Sr2Pd4ZnP3 [C222, no. 21], palladium-site gold (Au_Pd) (site 1 of 3), on 1 of 12 sublattice sites / DFT (r2SCAN) / density of states within about 0.4 eV of the Fermi level 0.434 states/eV per atom
TaVCo [P4/nbm, no. 125] / TM / density of states within about 0.4 eV of the Fermi level 1.081 states/eV per atom
Ge2Si5C5 [P3m1, no. 156], silicon-site gallium (Ga_Si) (site 3 of 5), on 1 of 20 sublattice sites / DFT (r2SCAN) / density of states within about 0.4 eV of the Fermi level 0.103 states/eV per atom
Ca2Zn7Ga [P-4m2, no. 115] / DFT (PBEsol) / density of states within about 0.4 eV of the Fermi level 0.420 states/eV per atom
V3Mo5N8 [P2/m, no. 10], neutral nitrogen vacancy (Vac_N) (site 3 of 4), simulation box of 32 atoms / r²SCAN+SOC / density of states within about 0.4 eV of the Fermi level 0.392 states/eV per atom
Ca3Ru4Ge4 [I-43m] / BEEF-vdW / density of states within about 0.4 eV of the Fermi level 0.533 states/eV per atom
Hf3TaS2Te5Se [Pm, no. 6] / DFT (LDA) / density of states within about 0.4 eV of the Fermi level 0.409 states/eV per atom
La2Cu3Ga6 [P31m, no. 157] / hybrid DFT (HSE06) / density of states within about 0.4 eV of the Fermi level 0.447 states/eV per atom
Hf5Co2Pt [Fmmm, no. 69], cobalt-site iridium (Ir_Co), on 1 of 8 sublattice sites / DFT (PBEsol) / density of states within about 0.4 eV of the Fermi level 1.054 states/eV per atom
NbPd6Sb [P4/mmm, no. 123] / DFT (PBEsol) / density of states within about 0.4 eV of the Fermi level 0.616 states/eV per atom
Ca2RhNiGe2 [P-4m2, no. 115], neutral calcium vacancy (V_Ca), simulation box of 24 atoms / hybrid DFT (HSE06) / density of states within about 0.4 eV of the Fermi level 0.602 states/eV per atom
ZrNbAlC [P63mc, no. 186], aluminum-site indium (In_Al), on 1 of 8 sublattice sites / DFT (PBEsol) / density of states within about 0.4 eV of the Fermi level 0.352 states/eV per atom
TiFe4Zn [F-43m, no. 216] / r²SCAN+rVV10 (remark: doubtful) / density of states within about 0.4 eV of the Fermi level 0.764 states/eV per atom / spin polarisation near the Fermi level -37.63 % / largest spin moment on one atom 2.272 μB
Sr6ZnBi2 [P31m, no. 157], neutral strontium vacancy (V_Sr) (11-fold site), simulation box of 27 atoms / DFT (LDA) (remark: doubtful: the average over energy may be far from the value at the Fermi level itself, and can even change the other way) / density of states within about 0.4 eV of the Fermi level 0.549 states/eV per atom
HfSnPt2Se8 [P-1] / r²SCAN+rVV10 / density of states within about 0.4 eV of the Fermi level 0.165 states/eV per atom
HfWTi2O8 [C2, no. 5], neutral hafnium self-interstitial (Hf_i), simulation box of 36 atoms / hybrid DFT (HSE06) (remark: doubtful: the cells may be in different spin or electronic states, so their differences needn't come from the stated change) / density of states within about 0.4 eV of the Fermi level 0.064 states/eV per atom / spin polarisation near the Fermi level 85.19 % / largest spin moment on one atom 0.681 μB